Computed values

La4PtZn (Pmn21) / DFT (r2SCAN) / highest zone-centre line's slope with pressure 4.65 cm⁻¹ per GPa / highest zone-centre line's Grüneisen parameter 1.37 / highest Raman-active line's slope with pressure 4.65 cm⁻¹ per GPa / least Grüneisen parameter of a zone-centre line above 50 cm⁻¹ -0.79 / bulk modulus under hydrostatic pressure 42 GPa / highest vibration at Γ, without the longitudinal shift 142 cm⁻¹
α-bismuth tantalate / DFT (r2SCAN) / highest zone-centre line's slope with pressure 4.56 cm⁻¹ per GPa / highest zone-centre line's Grüneisen parameter 0.53 / highest Raman-active line's slope with pressure 4.56 cm⁻¹ per GPa / least Grüneisen parameter of a zone-centre line above 50 cm⁻¹ -3.39 / bulk modulus under hydrostatic pressure 105 GPa / highest vibration at Γ, without the longitudinal shift 902 cm⁻¹
K2TiO3 (potassium metatitanate) (Cmcm) / DFT (r2SCAN) / highest zone-centre line's slope with pressure 6.36 cm⁻¹ per GPa / highest zone-centre line's Grüneisen parameter 0.47 / highest Raman-active line's slope with pressure 6.36 cm⁻¹ per GPa / least Grüneisen parameter of a zone-centre line above 50 cm⁻¹ 0.21 / bulk modulus under hydrostatic pressure 60 GPa / highest vibration at Γ, without the longitudinal shift 818 cm⁻¹
K4ZnBeO4 (I222) / DFT (r2SCAN) / highest zone-centre line's slope with pressure 8.47 cm⁻¹ per GPa / highest zone-centre line's Grüneisen parameter 0.67 / highest Raman-active line's slope with pressure 8.47 cm⁻¹ per GPa / least Grüneisen parameter of a zone-centre line above 50 cm⁻¹ 0.36 / bulk modulus under hydrostatic pressure 51 GPa / highest vibration at Γ, without the longitudinal shift 637 cm⁻¹
K2ZnO2 (Ibam) / DFT (r2SCAN) / highest zone-centre line's slope with pressure 8.81 cm⁻¹ per GPa / highest zone-centre line's Grüneisen parameter 0.92 / highest Raman-active line's slope with pressure 8.81 cm⁻¹ per GPa / least Grüneisen parameter of a zone-centre line above 50 cm⁻¹ 0.23 / bulk modulus under hydrostatic pressure 52 GPa / highest vibration at Γ, without the longitudinal shift 496 cm⁻¹
BaGe(BO3)2 (R-3) / DFT (r2SCAN) / highest zone-centre line's slope with pressure 6.44 cm⁻¹ per GPa / highest zone-centre line's Grüneisen parameter 0.58 / slope with pressure of the highest Raman-active line 6.55 cm⁻¹ per GPa / least Grüneisen parameter of a zone-centre line above 50 cm⁻¹ -0.57 / bulk modulus under hydrostatic pressure 111 GPa / highest vibration at Γ, without the longitudinal shift 1239 cm⁻¹
NaReN2 (P63/mmc) / DFT (r2SCAN) / highest zone-centre line's slope with pressure 3.19 cm⁻¹ per GPa / highest zone-centre line's Grüneisen parameter 0.73 / highest Raman-active line's slope with pressure 2.96 cm⁻¹ per GPa / least Grüneisen parameter of a zone-centre line above 50 cm⁻¹ 0.68 / bulk modulus under hydrostatic pressure 187 GPa / highest vibration at Γ, without the longitudinal shift 819 cm⁻¹
BaVO3F (Pnma) / DFT (r2SCAN) / highest zone-centre line's slope with pressure 0.32 cm⁻¹ per GPa / highest zone-centre line's Grüneisen parameter 0.02 / highest Raman-active line's slope with pressure 0.32 cm⁻¹ per GPa / least Grüneisen parameter of a zone-centre line above 50 cm⁻¹ -0.23 / bulk modulus under hydrostatic pressure 70 GPa
Ce2SbON (P42/mmc) / DFT (r2SCAN) / highest zone-centre line's slope with pressure 4.87 cm⁻¹ per GPa / highest zone-centre line's Grüneisen parameter 0.75 / highest Raman-active line's slope with pressure 4.87 cm⁻¹ per GPa / least Grüneisen parameter of a zone-centre line above 50 cm⁻¹ 0.75 / bulk modulus under hydrostatic pressure 79 GPa / highest vibration at Γ, without the longitudinal shift 517 cm⁻¹